Computed values

## reaction SnF₂I(g) + e⁻ → SnFI⁻(g) + F(g)
CCSD(T)//ωB97X-D3(BJ) results
remark: not checked against measurements
Eth (thermochemical, 0 K): 1.42 eV

## gas-phase EI fragmentation pathway MoO₂(NH₂)₂ + e⁻ → [MoO₂(NH₂)]⁺ + NH₂ + 2e⁻
B2GP-PLYP-D3(BJ)//ωB97X-D3(BJ) results
remark: not checked against measurements
Eth (thermochemical, 0 K): 12.12 eV

## gas-phase dissociative ionization e⁻ + NHSiMe3 → (CH3)2SiNH + CH3⁺ + 2 e⁻, parent molecule: trimethylsilylaminyl radical
CCSD(T)//ωB97X-D3(BJ) results
remark: not checked against measurements
Eth (thermochemical, 0 K): 11.55 eV

## gas-phase dissociative ionization e⁻ + InMe2(GeH3) → InMe(GeH3)⁺ + CH3 + 2 e⁻
B2GP-PLYP-D3(BJ)//ωB97X-D3(BJ) results
remark: not checked against measurements
Eth (thermochemical, 0 K): 8.45 eV

## gas-phase dissociative ionization e⁻ + BH2(NMe3) → BH2⁺ + NMe3 + 2 e⁻
r2SCAN-D4//ωB97X-D3(BJ) results
remark: not checked against measurements
Eth (thermochemical, 0 K): 10.29 eV

## the gas-phase dissociative ionization e⁻ + Mo(NtBu)(OH) → Mo(OH) + NtBu⁺ (rearranged) + 2 e⁻
ωB97M-V//ωB97X-D3(BJ) results
remark: not checked against measurements
Eth (thermochemical, 0 K): 10.74 eV

## gas-phase dissociative electron attachment e⁻ + MoO2Me → MoO2 + CH3⁻
r2SCAN-D4//ωB97X-D3(BJ) results
remark: not checked against measurements
Eth (thermochemical, 0 K): 3.03 eV

## H⁻ formation from gaseous SnH₂I₂ by electron-induced ion-pair dissociation, leaving SnHI₂⁺
B2GP-PLYP-D3(BJ)//ωB97X-D3(BJ) results
remark: not checked against measurements
Eth (thermochemical, 0 K): 9.82 eV

## reaction TeOF₃(g) + e⁻ → TeOF₂⁻(g) + F(g)
ωB97M-V//ωB97X-D3(BJ) results
remark: not checked against measurements
Eth (thermochemical, 0 K): -0.18 eV

## gas-phase dissociative electron attachment e⁻ + Mo(cod) → Mo⁻ + cod, cod: 1,5-cyclooctadiene
ωB97M-V//ωB97X-D3(BJ) results
remark: not checked against measurements; far from the other functionals
Eth (thermochemical, 0 K): 0.94 eV

## the gas-phase dissociative ionization e⁻ + CoCl2(AsH3) → CoCl2⁺ + AsH3 + 2 e⁻
CCSD(T)//ωB97X-D3(BJ) results
remark: not checked against measurements
Eth (thermochemical, 0 K): 11.13 eV

## the gas-phase dissociative ionization e⁻ + Pt(C2H4)(CO)3 → Pt(CO)3 + C2H4⁺ + 2 e⁻
r2SCAN-D4//ωB97X-D3(BJ) results
remark: not checked against measurements
Eth (thermochemical, 0 K): 10.60 eV

## gas-phase dissociative electron attachment e⁻ + Ir(C5Me5)(C2H4)2 → Ir(C2H4)2 + C5Me5⁻
ωB97M-V//ωB97X-D3(BJ) results
remark: not checked against measurements
Eth (thermochemical, 0 K): 2.63 eV

## the gas-phase dissociative electron attachment e⁻ + acac → CH3C(O)CHCO⁻ + CH3, parent molecule: the neutral radical of the acetylacetonato ligand
r2SCAN-D4//ωB97X-D3(BJ) results
remark: not checked against measurements
Eth (thermochemical, 0 K): 0.25 eV

## the gas-phase dissociative electron attachment e⁻ + IrCp(CO)(py) → Ir(CO)(py) + Cp⁻, py: pyridine
ωB97M-V//ωB97X-D3(BJ) results
remark: not checked against measurements
Eth (thermochemical, 0 K): 1.29 eV

## dipolar dissociation (DD) channel e⁻ + MoO₂(OH)₂ → [OH]⁻ + [MoO₂(OH)]⁺ + e⁻ (gas phase)
CCSD(T)//ωB97X-D3(BJ) results
remark: not checked against measurements; some of this molecule's thresholds have a large triples correction
Eth (thermochemical, 0 K): 11.75 eV

## reaction WOCl₄(AsH₃)(g) + e⁻ → WCl₄(AsH₃)⁺(g) + O(g) + 2e⁻
ωB97M-V//ωB97X-D3(BJ) results
remark: not checked against measurements
Eth (thermochemical, 0 K): 13.41 eV

## the gas-phase ion-pair formation e⁻ + MgH(OH) → Mg(OH)⁺ + H⁻ + e⁻
PBE0-D3(BJ)//ωB97X-D3(BJ) results
remark: not checked against measurements
Eth (thermochemical, 0 K): 9.75 eV

## process IrO₂I₂(g) + e⁻ → IrOI₂(g) + O⁺(g) + 2e⁻
B2GP-PLYP-D3(BJ)//ωB97X-D3(BJ) results
remark: not checked against measurements; spin-contaminated
Eth (thermochemical, 0 K): 17.04 eV

## the gas-phase dissociative ionization e⁻ + SnClBr3 → SnBr3⁺ + Cl + 2 e⁻
r2SCAN-D4//ωB97X-D3(BJ) results
remark: not checked against measurements
Eth (thermochemical, 0 K): 11.72 eV

## OH⁺ + La(OH) + 2e⁻ fragmentation channel of gas-phase La(OH)₂ under electron impact
CCSD(T)//ωB97X-D3(BJ) results
remark: not checked against measurements
Eth (thermochemical, 0 K): 18.00 eV

## dissociative electron attachment to gas-phase BCl(OH) producing BCl⁻ and OH
B2GP-PLYP-D3(BJ)//ωB97X-D3(BJ) results
remark: not checked against measurements
Eth (thermochemical, 0 K): 4.77 eV

## gas-phase dissociative electron attachment e⁻ + Nb(NtBu)(OH)2 → Nb(NtBu)(OH) + OH⁻
B2GP-PLYP-D3(BJ)//ωB97X-D3(BJ) results
remark: not checked against measurements; a ground state's spin is unsure
Eth (thermochemical, 0 K): 3.67 eV

## gas-phase ion-pair formation e⁻ + InCl2(OEt) → InCl(OEt)⁺ + Cl⁻ + e⁻
CCSD(T)//ωB97X-D3(BJ) results
remark: not checked against measurements
Eth (thermochemical, 0 K): 7.76 eV